2H-molybdenum(IV) telluride, Mn substitutional on Mo, on 1 of 8 sublattice sites by PBEsol (remark: doubtful: it includes the strain energy of another functional's geometry) => energy of substitution 1.1 eV
Ti$_4$IrCu(110) surface in P4/mmm, #123, 6.4 Å thick film by PBEsol => γ$_{surf}$ 2.3 J m-2
Li4NCl in C2/m, Pb substituting for Li (6-fold site), under -1.5% of biaxial strain in the (10-10) plane (on the ordered crystal's own axes), 1 in 16 by PBEsol => computed max. energy gap near E$_F$ 0.282 eV, computed highest occupied to lowest unoccupied eigenvalue gap 0.218 eV
w-boron nitride, Pt substitutional on B, on 1 of 24 sublattice sites by TASK => M$_{tot}$ per cell 1 Bohr magnetons, max. atomic spin moment m$_s$ 0.437 Bohr magnetons
Fe$_3$Ni$_{13}$ in P$\bar{6}$m2, #187 by mBEEF => DOS near E$_F$ (about ±0.4 eV) 0.656 states/eV per atom, spin polarization near the Fermi level -56.33 %, max. atomic spin moment m$_s$ 3.115 Bohr magnetons
CoAl$_5$ in P$\bar{3}$m1, #164 by EAM (force field) (remark: without LO-TO splitting) => highest optical phonon frequency at Γ 306 cm-1
In$_2$S$_3$ (diindium trisulfide) in Cmc2$_1$, #36, 2D sheet, number of layers: 1 by LDA => computed band gap E$_g$ 1.7 eV [lab value: bulk In2S3 (β, I41/amd): band gap = 2.1 eV (indirect)]
BaIrPtGa$_2$ in P4/nmm, #129 by r²SCAN => lattice parameter a 4.414 Å, cell length c 10.54 Å, mass per unit volume 10.74 g cm⁻³, ⟨d$_{NN}$⟩ 2.708 Å, separation of the closest pair of atoms 2.515 Å
ScPd5Te in P4/mmm, neutral C interstitial, 28-atom cell by PBEsol => DOS near E$_F$ (about ±0.4 eV) 0.448 states/eV per atom
TiCrN in P4/nmm by r²SCAN => DOS near E$_F$ (about ±0.4 eV) 0.513 states/eV per atom
Cr3Au5 in Cmmm by r²SCAN (remark: not the ground state) => DOS near E$_F$ (about ±0.4 eV) 0.568 states/eV per atom, spin polarization near the Fermi level 43.45 %, max. atomic spin moment m$_s$ 4.005 Bohr magnetons
FePd$_2$Cu in P4/mmm, #123 by HSE06 => DOS near E$_F$ (about ±0.4 eV) 0.331 states/eV per atom, spin polarization near the Fermi level -46.49 %, max. atomic spin moment m$_s$ 3.534 Bohr magnetons